Computed values

Compound  Symmetry  Method  Volume [Å3/atom]
ordered Sn0.5Ge0.5  P6_3mc, No. 186  PET-MAD-S 1.6 (machine-learned potential)  29.1